Q: What does DFT (r2SCAN) give for Si_ad on Ir/Si-terminated IrSi(010) (MnP prototype) (ideal bulk-truncated surface) (remark: this method missed its lab check on pure metals' adatoms; the perfect crystal would probably distort at 0 K; this ideal face wouldn't be stable in equilibrium; the crystal distorts easily, so it may depend on the cell; may not be converged with the cell's size)?
A: The activation energy for diffusion along [100] (formation + migration), stoichiometric crystal at 300 °C is 1.58 eV and the activation energy for diffusion perpendicular to [100] (formation + migration), stoichiometric crystal at 300 °C is 1.87 eV.

Task: estimate the DFT (r2SCAN) result for the Ni adatom on Ni/Si-terminated fluorite NiSi2(331) (ideal cut, lowest-energy termination) (remark: this method missed its lab check on pure metals' adatoms; which defect holds an off-stoichiometry is unsure; a lower path may exist; this ideal face wouldn't be stable in equilibrium).
Answer: activation energy for diffusion along [-110] (formation + migration), stoichiometric crystal at 300 °C 2.99 eV and activation energy for diffusion perpendicular to [-110] (formation + migration), stoichiometric crystal at 300 °C 3.80 eV